Relaxed structures from a DFT study of Zr on Se's site in free-standing monolayer 2H-WSe2

They can include metastable forms and reference structures, such as a clean host or a free molecule. Learned potentials proposed many of the starting structures, and made any amorphous part.

A slab (Se71W36Zr, charge -2, net moment 2 μB), relaxed in r2SCAN+rVV10:
108
Lattice="19.7951 0 0 -9.8975 17.143 0 0 0 19" pbc="T T F"
Se -0.014 1.91 7.623
Se 3.328 1.876 7.798
Se 16.443 1.875 7.788
Se -1.652 4.82 7.788
Se 1.655 4.802 7.777
Se -8.21 16.178 7.8
Se -4.903 16.162 7.843
Se 8.214 16.163 7.779
Se 6.6 1.91 7.9
Se 9.893 1.905 7.925
Se 13.187 1.907 7.9
Se 4.952 4.77 7.894
Se 8.251 4.76 7.916
Se 11.543 4.764 7.928
Se 14.839 4.764 7.876
Se -3.308 7.624 7.899
Se 3.309 7.621 7.903
Se 6.599 7.62 7.929
Se 9.897 7.617 7.935
Se 13.191 7.619 7.927
Se 0 7.652 7.873
Se -4.953 10.477 7.925
Se -1.651 10.481 7.898
Se 1.653 10.486 7.915
Se 4.954 10.472 7.914
Se 8.246 10.473 7.93
Se 11.548 10.471 7.916
Se -6.604 13.327 7.899
Se -3.295 13.324 7.91
Se 0.001 13.331 7.916
Se 3.292 13.323 7.915
Se 6.6 13.322 7.903
Se 9.891 13.324 7.894
Se -1.64 16.19 7.911
Se 1.643 16.186 7.898
Se 4.919 16.172 7.875
W -0.019 0.085 9.366
W -1.599 2.826 9.351
W 1.565 2.827 9.364
W 4.91 2.851 9.527
W 14.871 2.863 9.525
W 0.023 5.697 9.471
W 3.26 5.686 9.527
W 16.5 5.687 9.524
W -8.264 14.319 9.527
W 8.252 14.33 9.528
W -6.557 17.119 9.473
W 6.624 17.131 9.472
W 8.233 2.863 9.58
W 11.554 2.853 9.58
W 6.607 5.702 9.577
W 9.885 5.708 9.592
W 13.219 5.7 9.575
W -4.944 8.564 9.579
W -1.652 8.578 9.555
W 1.652 8.565 9.556
W 4.941 8.577 9.583
W 8.249 8.569 9.594
W 11.545 8.581 9.592
W -3.283 11.419 9.576
W -0.014 11.422 9.575
W 3.315 11.418 9.58
W 6.587 11.43 9.583
W 9.911 11.426 9.577
W 13.182 11.436 9.579
W -4.954 14.301 9.551
W -1.652 14.285 9.573
W 1.647 14.298 9.575
W 4.954 14.284 9.556
W -3.317 17.137 9.551
W 0.015 17.132 9.577
W 3.29 17.139 9.555
Se 3.162 1.882 11.127
Se 16.617 1.89 11.134
Se -1.577 4.663 11.133
Se -8.297 16.318 11.127
Se 6.549 1.903 11.211
Se 9.893 1.901 11.236
Se 13.239 1.904 11.212
Se 1.572 4.642 11.154
Se 4.909 4.743 11.201
Se 14.882 4.739 11.213
Se 11.558 4.757 11.24
Se -3.279 7.58 11.212
Se -0.002 7.576 11.183
Se 3.278 7.579 11.217
Se 6.586 7.61 11.244
Se 13.205 7.609 11.24
Se -4.949 10.479 11.234
Se -1.648 10.46 11.242
Se 1.647 10.464 11.229
Se 8.248 10.489 11.243
Se -3.313 13.339 11.226
Se -0.001 13.332 11.234
Se 3.307 13.339 11.229
Se -6.623 13.374 11.211
Se 6.621 13.369 11.217
Se 9.893 13.374 11.202
Se -4.968 16.2 11.207
Se -1.662 16.197 11.226
Se 1.663 16.194 11.243
Se 4.984 16.212 11.183
Se 8.311 16.314 11.154
Se 8.237 4.752 11.254
Se 9.899 7.616 11.254
Se 4.949 10.474 11.254
Se 11.549 10.488 11.254
Zr -0.053 1.935 11.377

A slab (Se71W36Zr, charge -2), relaxed in r2SCAN+rVV10:
108
Lattice="19.7951 0 0 -9.8975 17.143 0 0 0 19" pbc="T T F"
Se 0.031 1.921 7.617
Se 3.359 1.882 7.779
Se 16.487 1.869 7.819
Se -1.653 4.809 7.773
Se 1.661 4.823 7.78
Se -8.207 16.161 7.775
Se 4.885 16.152 7.813
Se 8.215 16.198 7.819
Se 6.611 1.907 7.898
Se 9.906 1.9 7.923
Se 13.203 1.906 7.901
Se 4.96 4.766 7.871
Se 8.259 4.767 7.924
Se 11.551 4.758 7.914
Se 14.843 4.767 7.89
Se -3.31 7.62 7.904
Se 0.001 7.65 7.871
Se 3.309 7.626 7.898
Se 6.61 7.624 7.924
Se 9.904 7.621 7.928
Se 13.198 7.624 7.921
Se -4.953 10.472 7.908
Se -1.65 10.488 7.916
Se 1.652 10.481 7.892
Se 4.951 10.483 7.924
Se 8.247 10.479 7.914
Se 11.554 10.473 7.921
Se -6.601 13.321 7.904
Se -3.287 13.325 7.915
Se 0.002 13.332 7.909
Se 3.294 13.329 7.903
Se 6.604 13.335 7.902
Se 9.902 13.324 7.89
Se -4.921 16.172 7.871
Se -1.642 16.188 7.892
Se 1.645 16.185 7.902
W 1.608 2.831 9.349
W 0.046 0.109 9.37
W -1.531 2.84 9.369
W 4.923 2.866 9.522
W 14.89 2.855 9.527
W -3.265 5.681 9.526
W -0.015 5.692 9.469
W 3.296 5.685 9.522
W -8.257 14.327 9.527
W 8.27 14.322 9.528
W -6.622 17.14 9.469
W 6.503 17.086 9.479
W 8.244 2.855 9.576
W 11.567 2.857 9.577
W 6.58 5.702 9.571
W 9.917 5.715 9.588
W 13.193 5.711 9.575
W -4.946 8.581 9.582
W -1.651 8.565 9.555
W 1.651 8.58 9.552
W 4.947 8.565 9.576
W 8.26 8.585 9.588
W 11.549 8.571 9.591
W -6.587 11.424 9.582
W -3.319 11.416 9.579
W 0.022 11.429 9.573
W 3.278 11.428 9.574
W 6.609 11.443 9.578
W 9.894 11.423 9.576
W -4.953 14.285 9.555
W -1.636 14.302 9.573
W 1.65 14.284 9.571
W 4.942 14.315 9.551
W -3.29 17.137 9.552
W -0.009 17.122 9.574
W 3.322 17.12 9.55
Se 3.187 1.894 11.14
Se 16.648 1.872 11.112
Se 1.586 4.668 11.139
Se 8.297 16.337 11.113
Se 6.559 1.904 11.208
Se 9.904 1.896 11.231
Se 13.252 1.899 11.209
Se -1.567 4.646 11.158
Se 4.919 4.742 11.213
Se 14.883 4.742 11.205
Se 8.243 4.759 11.235
Se -3.279 7.578 11.213
Se 0.003 7.574 11.181
Se 3.281 7.582 11.208
Se 6.595 7.614 11.236
Se 13.21 7.615 11.247
Se -1.643 10.467 11.225
Se 1.65 10.46 11.244
Se 4.946 10.483 11.232
Se 11.552 10.487 11.248
Se -3.301 13.341 11.226
Se 0.004 13.334 11.238
Se 3.311 13.343 11.23
Se -6.621 13.369 11.214
Se 6.622 13.381 11.21
Se 9.9 13.372 11.206
Se -4.985 16.213 11.181
Se -1.662 16.196 11.243
Se 1.665 16.193 11.23
Se 4.947 16.188 11.238
Se -8.304 16.317 11.157
Se 11.564 4.75 11.25
Se 9.9 7.619 11.254
Se -4.948 10.474 11.258
Se 8.247 10.494 11.251
Zr 0.089 1.956 11.383

A slab (Se71W36Zr, charge +1, net moment 1 μB), relaxed in HSE06:
108
Lattice="19.7233 0 0 -9.8616 17.0809 0 0 0 19" pbc="T T F"
Se 0.004 1.896 7.609
Se 1.644 4.813 7.722
Se 8.16 16.097 7.722
Se 3.325 1.878 7.75
Se 6.573 1.911 7.848
Se 13.149 1.909 7.845
Se 16.434 1.907 7.775
Se -1.652 4.741 7.777
Se 14.79 4.746 7.846
Se 4.941 4.751 7.825
Se -3.297 7.585 7.846
Se -0.011 7.621 7.816
Se 3.293 7.6 7.834
Se -1.657 10.447 7.849
Se 1.638 10.449 7.84
Se 4.929 10.439 7.849
Se -6.588 13.28 7.85
Se 3.274 13.284 7.84
Se 6.57 13.275 7.834
Se 9.862 13.274 7.827
Se -8.185 16.112 7.753
Se -4.92 16.125 7.83
Se 1.629 16.138 7.848
Se 4.899 16.126 7.815
Se 9.861 1.906 7.862
Se 8.223 4.748 7.859
Se 11.506 4.747 7.864
Se 6.578 7.595 7.853
Se 9.864 7.59 7.864
Se 13.147 7.589 7.865
Se -4.939 10.435 7.863
Se 8.217 10.434 7.853
Se 11.505 10.433 7.86
Se -3.297 13.285 7.855
Se -0.011 13.291 7.852
Se -1.649 16.139 7.854
W 19.689 0.038 9.307
W 1.599 2.856 9.305
W 3.27 0.011 9.442
W 16.452 0.001 9.427
W -1.54 2.783 9.377
W 0.008 5.68 9.428
W 6.557 0.009 9.507
W 9.855 0.006 9.518
W 13.148 0.007 9.499
W 11.513 2.849 9.523
W 14.823 2.842 9.49
W 4.897 2.861 9.479
W 8.211 2.852 9.521
W -3.268 5.669 9.491
W 3.272 5.671 9.468
W 6.568 5.695 9.511
W 9.862 5.694 9.527
W 13.155 5.69 9.523
W -1.65 8.537 9.5
W 1.638 8.541 9.49
W 4.927 8.539 9.509
W 8.217 8.541 9.521
W 11.505 8.54 9.528
W 14.795 8.532 9.523
W -3.296 11.39 9.519
W -0.007 11.388 9.509
W 3.282 11.39 9.506
W 6.573 11.391 9.51
W 9.857 11.393 9.512
W 13.14 11.391 9.522
W -4.948 14.244 9.508
W -1.655 14.24 9.516
W 1.639 14.239 9.509
W 4.927 14.238 9.489
W 8.229 14.259 9.469
W 11.476 14.258 9.481
Se 3.18 1.899 11.127
Se 16.552 1.877 11.101
Se -1.568 4.652 11.101
Se 1.58 4.667 11.092
Se -0.001 7.56 11.13
Se 3.269 7.566 11.148
Se 6.586 13.314 11.148
Se 4.957 16.148 11.129
Se -8.275 16.228 11.128
Se -4.968 16.154 11.148
Se 8.251 16.225 11.093
Se 6.535 1.911 11.161
Se 9.86 1.902 11.182
Se 13.183 1.898 11.167
Se 4.904 4.746 11.152
Se 8.208 4.747 11.183
Se 11.512 4.742 11.188
Se 14.821 4.727 11.164
Se -3.27 7.562 11.168
Se 6.565 7.592 11.177
Se 9.858 7.593 11.189
Se 13.154 7.586 11.188
Se -4.935 10.437 11.183
Se -1.646 10.431 11.171
Se 1.639 10.431 11.165
Se 4.925 10.441 11.17
Se 8.212 10.447 11.177
Se 11.497 10.446 11.184
Se -6.606 13.313 11.163
Se -3.304 13.294 11.176
Se -0.005 13.288 11.172
Se 3.291 13.292 11.165
Se 9.847 13.309 11.153
Se -1.66 16.141 11.175
Se 1.648 16.137 11.171
Zr 0.364 1.696 11.391

A slab (Se71W36Zr, charge -1, net moment 1 μB), relaxed in HSE06:
108
Lattice="19.7233 0 0 -9.8616 17.0809 0 0 0 19" pbc="T T F"
Se 0.038 1.919 7.63
Se 3.346 1.877 7.784
Se 16.428 1.851 7.823
Se -1.646 4.804 7.768
Se 1.655 4.805 7.783
Se -8.167 16.099 7.769
Se 4.848 16.084 7.809
Se 8.174 16.147 7.824
Se 6.587 1.905 7.893
Se 9.866 1.899 7.911
Se 13.156 1.896 7.898
Se 8.225 4.747 7.915
Se 11.507 4.74 7.915
Se 14.79 4.739 7.876
Se 4.942 4.751 7.882
Se -3.297 7.595 7.887
Se 0.001 7.627 7.859
Se 3.3 7.598 7.892
Se 6.58 7.596 7.915
Se 9.863 7.592 7.92
Se 13.147 7.59 7.91
Se -4.936 10.436 7.905
Se -1.649 10.446 7.895
Se 1.644 10.445 7.896
Se 4.935 10.442 7.911
Se 8.216 10.442 7.916
Se 11.503 10.437 7.911
Se -6.576 13.275 7.889
Se -3.283 13.276 7.895
Se -0.005 13.282 7.901
Se 3.275 13.273 7.902
Se 6.577 13.292 7.899
Se 9.856 13.286 7.877
Se -4.899 16.115 7.86
Se -1.638 16.129 7.896
Se 1.627 16.127 7.902
W 0.061 0.096 9.363
W 1.612 2.828 9.356
W -1.529 2.851 9.363
W 6.574 -0.001 9.545
W 4.91 2.847 9.523
W 14.835 2.845 9.523
W -3.269 5.669 9.515
W -0.011 5.69 9.462
W 3.278 5.675 9.522
W -1.643 8.539 9.54
W 1.642 8.54 9.544
W -4.932 14.235 9.542
W -8.23 14.262 9.516
W 4.915 14.251 9.548
W 8.237 14.271 9.524
W 6.448 17.008 9.485
W -6.583 17.073 9.463
W 3.294 17.059 9.548
W 8.218 2.845 9.57
W 11.517 2.838 9.57
W 6.57 5.691 9.567
W 9.866 5.693 9.579
W 13.162 5.687 9.563
W -4.928 8.537 9.564
W 4.929 8.54 9.57
W 8.22 8.544 9.579
W 11.507 8.541 9.577
W -6.575 11.391 9.565
W -3.291 11.385 9.562
W -0.003 11.385 9.56
W 3.281 11.381 9.567
W 6.573 11.402 9.571
W 9.862 11.402 9.564
W -1.647 14.233 9.561
W 1.635 14.229 9.563
W -0.008 17.079 9.567
Se 3.176 1.882 11.135
Se 16.589 1.861 11.11
Se -1.574 4.658 11.14
Se 1.574 4.657 11.134
Se -8.259 16.236 11.141
Se 8.263 16.283 11.111
Se 6.54 1.897 11.205
Se 9.866 1.894 11.23
Se 13.201 1.892 11.202
Se 4.903 4.729 11.2
Se 8.213 4.741 11.232
Se 11.522 4.736 11.229
Se 14.831 4.722 11.198
Se -3.268 7.556 11.198
Se -0.001 7.554 11.173
Se 3.269 7.561 11.204
Se 6.568 7.589 11.232
Se 9.865 7.593 11.239
Se 13.16 7.584 11.229
Se -4.931 10.437 11.226
Se -1.646 10.425 11.216
Se 1.637 10.425 11.22
Se 4.93 10.443 11.23
Se 8.219 10.457 11.23
Se 11.505 10.452 11.229
Se -6.595 13.318 11.199
Se -3.299 13.289 11.217
Se -0.007 13.281 11.224
Se 3.287 13.284 11.219
Se 6.595 13.333 11.202
Se 9.861 13.33 11.2
Se -4.964 16.149 11.174
Se -1.658 16.132 11.221
Se 1.643 16.132 11.219
Se 4.903 16.116 11.244
Zr 0.039 1.918 11.37

A slab (Se71W36Zr, charge -1, net moment 1 μB), relaxed in HSE06:
108
Lattice="19.7233 0 0 -9.8616 17.0809 0 0 0 19" pbc="T T F"
Se 0.039 1.919 7.63
Se 3.345 1.876 7.784
Se 16.427 1.85 7.823
Se -1.646 4.805 7.768
Se 1.655 4.805 7.784
Se -8.166 16.098 7.769
Se 4.847 16.082 7.81
Se 8.175 16.147 7.825
Se 6.587 1.904 7.894
Se 9.866 1.898 7.913
Se 13.156 1.896 7.9
Se 8.225 4.746 7.916
Se 11.507 4.74 7.917
Se 14.79 4.738 7.877
Se 4.942 4.75 7.883
Se -3.297 7.594 7.889
Se 0.001 7.627 7.86
Se 3.3 7.598 7.894
Se 6.58 7.596 7.917
Se 9.863 7.592 7.922
Se 13.147 7.59 7.912
Se -4.936 10.435 7.907
Se -1.649 10.446 7.897
Se 1.644 10.445 7.898
Se 4.935 10.441 7.913
Se 8.216 10.442 7.918
Se 11.503 10.436 7.912
Se -6.576 13.274 7.89
Se -3.283 13.275 7.897
Se -0.005 13.282 7.903
Se 3.275 13.272 7.904
Se 6.577 13.291 7.9
Se 9.855 13.285 7.878
Se -4.899 16.114 7.861
Se -1.637 16.128 7.898
Se 1.626 16.126 7.904
W 0.064 0.096 9.363
W 1.612 2.828 9.357
W -1.529 2.851 9.361
W 4.91 2.847 9.523
W 14.835 2.844 9.524
W -3.269 5.668 9.516
W -0.011 5.69 9.462
W 3.278 5.675 9.523
W -1.643 8.538 9.542
W 1.643 8.539 9.545
W -4.932 14.234 9.543
W 4.915 14.25 9.55
W -8.23 14.261 9.517
W 8.237 14.271 9.525
W 6.448 17.007 9.485
W -6.582 17.072 9.463
W -3.288 17.079 9.546
W 3.294 17.058 9.549
W 8.218 2.845 9.571
W 11.517 2.837 9.572
W 6.57 5.69 9.568
W 9.866 5.693 9.58
W 13.163 5.686 9.565
W -4.927 8.536 9.566
W 4.93 8.54 9.571
W 8.221 8.543 9.581
W 11.507 8.541 9.578
W -6.575 11.39 9.567
W -3.291 11.384 9.564
W -0.003 11.384 9.563
W 3.282 11.38 9.569
W 6.573 11.401 9.572
W 9.863 11.402 9.566
W -1.647 14.232 9.563
W 1.635 14.228 9.565
W -0.008 17.078 9.569
Se 3.176 1.881 11.134
Se 16.59 1.86 11.109
Se -1.573 4.655 11.14
Se 1.574 4.656 11.135
Se -8.258 16.235 11.142
Se 8.264 16.284 11.11
Se 6.539 1.897 11.205
Se 9.866 1.894 11.232
Se 13.201 1.892 11.203
Se 4.903 4.728 11.201
Se 8.213 4.74 11.234
Se 11.523 4.735 11.231
Se 14.832 4.721 11.199
Se -3.268 7.555 11.199
Se -0.001 7.553 11.174
Se 3.27 7.561 11.205
Se 6.569 7.588 11.234
Se 9.865 7.592 11.241
Se 13.161 7.583 11.23
Se -4.931 10.437 11.228
Se -1.646 10.424 11.218
Se 1.637 10.424 11.223
Se 4.93 10.443 11.232
Se 8.219 10.456 11.232
Se 11.505 10.451 11.231
Se -6.595 13.318 11.2
Se -3.299 13.289 11.219
Se -0.007 13.28 11.226
Se 3.287 13.284 11.221
Se 6.596 13.332 11.204
Se 9.861 13.33 11.201
Se -4.964 16.149 11.174
Se -1.659 16.132 11.223
Se 1.643 16.131 11.221
Se 4.904 16.116 11.245
Zr 0.036 1.922 11.37

A slab (Se71W36Zr), relaxed in HSE06:
108
Lattice="19.7233 0 0 -9.8616 17.0809 0 0 0 19" pbc="T T F"
Se 0.002 1.899 7.632
Se 3.331 1.875 7.774
Se 16.397 1.875 7.773
Se -1.642 4.794 7.774
Se 1.646 4.793 7.774
Se 0.002 7.625 7.85
Se -8.174 16.109 7.773
Se -4.9 16.116 7.85
Se 4.904 16.116 7.849
Se 8.179 16.109 7.773
Se 6.581 1.905 7.877
Se 9.864 1.903 7.895
Se 13.146 1.905 7.877
Se 4.938 4.749 7.866
Se 8.222 4.747 7.896
Se 11.505 4.747 7.896
Se 14.789 4.749 7.866
Se -3.293 7.593 7.877
Se 3.297 7.593 7.877
Se 6.579 7.594 7.896
Se 9.864 7.593 7.903
Se 13.149 7.594 7.896
Se -4.932 10.437 7.895
Se -1.645 10.446 7.884
Se 1.649 10.446 7.884
Se 4.936 10.437 7.895
Se 8.221 10.437 7.896
Se 11.507 10.437 7.896
Se -6.575 13.279 7.877
Se -3.281 13.279 7.884
Se 0.002 13.286 7.889
Se 3.285 13.279 7.883
Se 6.58 13.279 7.876
Se 9.864 13.28 7.866
Se -1.633 16.133 7.884
Se 1.638 16.132 7.884
W 0.002 0.06 9.351
W -1.591 2.818 9.351
W 1.595 2.818 9.352
W 3.285 0.004 9.456
W 6.573 0.002 9.532
W 13.154 0.002 9.531
W 16.443 0.004 9.456
W 4.902 2.846 9.509
W 14.826 2.845 9.509
W -3.267 5.669 9.509
W 0.002 5.689 9.456
W 3.272 5.669 9.509
W -1.641 8.538 9.532
W 1.645 8.538 9.532
W 0.002 11.386 9.548
W 9.864 11.397 9.55
W -4.931 14.237 9.532
W -1.643 14.236 9.548
W 1.647 14.236 9.548
W 4.936 14.237 9.531
W -8.229 14.263 9.508
W 8.234 14.263 9.508
W 9.864 0.002 9.551
W 8.214 2.847 9.554
W 11.514 2.847 9.553
W 6.569 5.69 9.55
W 9.864 5.694 9.562
W 13.158 5.69 9.55
W -4.925 8.536 9.554
W 4.929 8.536 9.553
W 8.22 8.542 9.562
W 11.508 8.542 9.562
W -6.575 11.394 9.554
W -3.286 11.388 9.551
W 3.29 11.388 9.551
W 6.58 11.394 9.553
Se 3.171 1.885 11.125
Se 16.557 1.885 11.125
Se -1.571 4.649 11.125
Se 1.575 4.65 11.125
Se -8.264 16.243 11.125
Se 8.268 16.243 11.124
Se 6.538 1.901 11.191
Se 9.864 1.899 11.213
Se 13.19 1.901 11.191
Se 4.903 4.728 11.185
Se 8.21 4.742 11.217
Se 11.517 4.742 11.217
Se 14.825 4.728 11.185
Se -3.267 7.557 11.191
Se 0.002 7.557 11.166
Se 3.271 7.558 11.191
Se 6.568 7.586 11.217
Se 9.864 7.593 11.224
Se 13.159 7.586 11.217
Se -4.929 10.439 11.214
Se -1.641 10.428 11.206
Se 1.645 10.428 11.206
Se 4.933 10.439 11.213
Se 8.222 10.45 11.217
Se 11.506 10.45 11.217
Se -6.594 13.319 11.191
Se -3.294 13.292 11.206
Se 0.002 13.286 11.208
Se 3.299 13.292 11.206
Se 6.598 13.319 11.19
Se 9.864 13.321 11.185
Se -1.651 16.138 11.206
Se 1.656 16.138 11.206
Se -4.96 16.151 11.166
Se 4.964 16.151 11.165
Zr 0.001 1.897 11.368

A slab (Se71W36Zr, charge -2), relaxed in HSE06:
108
Lattice="19.7233 0 0 -9.8616 17.0809 0 0 0 19" pbc="T T F"
Se 0.06 1.933 7.627
Se 4.822 16.069 7.725
Se 3.356 1.879 7.794
Se -1.648 4.816 7.764
Se 1.662 4.814 7.794
Se -8.158 16.092 7.763
Se 16.454 1.816 7.867
Se 6.594 1.904 7.911
Se 9.871 1.895 7.931
Se 13.168 1.881 7.921
Se 8.23 4.746 7.936
Se 11.515 4.729 7.941
Se 14.793 4.724 7.892
Se 4.947 4.754 7.899
Se -3.298 7.592 7.908
Se 0.001 7.63 7.876
Se 3.302 7.605 7.911
Se 6.582 7.6 7.936
Se 9.865 7.592 7.941
Se 13.148 7.587 7.93
Se -4.937 10.434 7.925
Se -1.649 10.447 7.916
Se 1.643 10.449 7.916
Se 4.933 10.447 7.93
Se 11.502 10.438 7.929
Se 8.209 10.454 7.939
Se -6.579 13.275 7.906
Se -3.281 13.275 7.916
Se -0.004 13.283 7.92
Se 3.282 13.282 7.937
Se 6.569 13.31 7.919
Se 9.844 13.296 7.89
Se -4.896 16.114 7.875
Se -1.634 16.126 7.916
Se 1.639 16.129 7.938
Se 8.156 16.188 7.865
W 0.097 0.115 9.361
W 1.621 2.834 9.363
W -1.495 2.873 9.362
W 4.917 2.848 9.537
W 14.849 2.835 9.541
W -3.267 5.66 9.53
W -0.017 5.687 9.471
W 3.282 5.68 9.537
W -8.237 14.268 9.527
W 8.237 14.289 9.538
W 6.32 16.934 9.508
W -6.588 17.069 9.47
W 9.846 0.002 9.59
W 8.222 2.844 9.59
W 11.517 2.823 9.593
W 6.573 5.692 9.585
W 9.871 5.692 9.599
W 13.171 5.682 9.583
W -4.929 8.536 9.584
W -1.643 8.538 9.559
W 1.641 8.543 9.562
W 4.931 8.545 9.589
W 8.222 8.549 9.598
W 11.507 8.541 9.596
W -6.577 11.391 9.583
W -3.294 11.383 9.582
W -0.004 11.387 9.582
W 3.281 11.372 9.589
W 6.56 11.409 9.591
W 9.863 11.411 9.581
W -4.932 14.235 9.557
W -1.645 14.23 9.582
W 1.627 14.224 9.587
W 4.912 14.33 9.569
W 3.361 17.017 9.57
W -3.286 17.077 9.562
Se 16.619 1.829 11.091
Se 3.18 1.882 11.144
Se 1.577 4.659 11.145
Se 8.25 16.323 11.089
Se 6.541 1.896 11.221
Se 13.215 1.878 11.222
Se -1.571 4.653 11.16
Se 4.905 4.73 11.215
Se 11.531 4.727 11.246
Se 14.839 4.708 11.217
Se -3.268 7.549 11.213
Se -0.001 7.548 11.186
Se 3.27 7.564 11.221
Se 6.57 7.592 11.25
Se 13.162 7.581 11.248
Se -4.934 10.437 11.245
Se -1.647 10.423 11.236
Se 1.635 10.424 11.243
Se 8.216 10.47 11.244
Se 11.502 10.455 11.247
Se -6.602 13.323 11.211
Se -3.302 13.289 11.235
Se 3.297 13.294 11.229
Se 9.853 13.343 11.214
Se 6.591 13.351 11.22
Se -1.661 16.131 11.244
Se 1.656 16.135 11.23
Se -8.26 16.24 11.159
Se -4.969 16.152 11.185
Se 9.867 1.892 11.255
Se 8.216 4.741 11.251
Se 9.866 7.594 11.258
Se 4.929 10.446 11.253
Se -0.008 13.28 11.25
Zr 0.04 1.918 11.364
Se 4.884 16.104 11.373

A slab (Se71W36Zr, charge +1, net moment 1 μB), relaxed in rev-vdW-DF2:
108
Lattice="19.8263 0 0 -9.9132 17.1701 0 0 0 19" pbc="T T F"
Se 0.009 1.903 7.597
Se 3.343 1.885 7.75
Se 1.658 4.834 7.719
Se 8.209 16.179 7.719
Se 13.22 1.917 7.847
Se 16.523 1.915 7.776
Se -1.657 4.765 7.777
Se 4.97 4.772 7.827
Se 14.871 4.769 7.85
Se -3.311 7.625 7.847
Se 3.315 7.638 7.836
Se -0.007 7.657 7.819
Se 1.651 10.502 7.843
Se 6.608 13.342 7.836
Se 9.918 13.341 7.827
Se 3.296 13.351 7.843
Se -8.222 16.194 7.75
Se -4.94 16.206 7.832
Se 4.93 16.21 7.819
Se 6.613 1.918 7.85
Se 9.917 1.914 7.867
Se 8.27 4.77 7.863
Se 11.57 4.77 7.868
Se 6.616 7.632 7.856
Se 9.92 7.628 7.868
Se 13.219 7.627 7.868
Se -4.96 10.487 7.867
Se -1.662 10.499 7.852
Se 4.959 10.491 7.853
Se 8.264 10.486 7.856
Se 11.569 10.485 7.863
Se -6.616 13.346 7.851
Se -3.309 13.352 7.858
Se -0.007 13.358 7.856
Se -1.653 16.221 7.858
Se 1.642 16.221 7.852
W 19.796 0.04 9.323
W 1.603 2.868 9.323
W 16.547 0.003 9.447
W -1.534 2.793 9.398
W 0.01 5.7 9.447
W 3.289 0.009 9.461
W 6.596 0.008 9.53
W 9.911 0.004 9.543
W 13.221 0.006 9.522
W 4.924 2.87 9.499
W 8.257 2.864 9.545
W 11.578 2.862 9.547
W 14.904 2.851 9.511
W -3.278 5.699 9.511
W 3.289 5.697 9.487
W 6.606 5.722 9.534
W 13.227 5.718 9.546
W -4.95 8.574 9.547
W -1.656 8.579 9.522
W 1.652 8.584 9.512
W 4.957 8.581 9.533
W 8.264 8.583 9.545
W -3.309 11.447 9.543
W -0.002 11.445 9.532
W 3.304 11.447 9.53
W 6.613 11.449 9.533
W 13.213 11.449 9.545
W 9.913 11.45 9.534
W -4.97 14.315 9.53
W -1.659 14.312 9.539
W 1.653 14.311 9.532
W 4.957 14.309 9.512
W 8.276 14.335 9.487
W 11.542 14.333 9.499
W 9.917 5.722 9.551
W 11.569 8.583 9.551
Se 16.647 1.887 11.144
Se -1.572 4.671 11.144
Se 1.592 4.686 11.133
Se 8.303 16.311 11.133
Se 3.192 1.908 11.164
Se 6.57 1.919 11.204
Se 9.915 1.91 11.225
Se 13.257 1.906 11.21
Se 14.905 4.749 11.203
Se 4.931 4.765 11.191
Se 8.253 4.77 11.226
Se 11.576 4.765 11.231
Se -3.283 7.598 11.21
Se 0.003 7.592 11.169
Se 3.289 7.6 11.189
Se 6.602 7.628 11.22
Se 9.914 7.631 11.232
Se 13.227 7.624 11.231
Se -4.957 10.49 11.225
Se -1.65 10.482 11.214
Se 1.652 10.482 11.208
Se 4.956 10.493 11.212
Se 8.26 10.5 11.22
Se 11.561 10.5 11.226
Se -6.638 13.383 11.204
Se -3.318 13.362 11.219
Se 0 13.354 11.215
Se 3.313 13.36 11.208
Se 6.628 13.384 11.189
Se 9.904 13.379 11.192
Se -4.992 16.237 11.189
Se -1.665 16.224 11.219
Se 1.662 16.22 11.214
Se 4.992 16.233 11.169
Se -8.317 16.314 11.164
Zr 0.317 1.727 11.403
